- rhombohedral Mn₃Sn₂Se₂ in #166, Sb-on-Sn substitution (12-fold site), 1 out of 8: DFT-r2SCAN (remark: doubtful: it includes the strain energy of another functional's geometry) energy of substitution 0.0 eV
- tetragonal Ta₃B₂ in #127, Ag-on-Ta substitution (6-fold site), 1 out of 24: r2SCAN+D3(BJ) energy of substitution 4.8 eV
- rhombohedral Y₄Zn₃In in #166, Hg-on-In substitution, 1 out of 4: BEEF-vdW (remark: doubtful: it includes the strain energy of another functional's geometry) energy of substitution 0.3 eV
- rhombohedral Al₇P₃As₄ in #160, Si-on-Al substitution (site 2 of 7), 1 out of 21: DFT-PBEsol energy of substitution 1.7 eV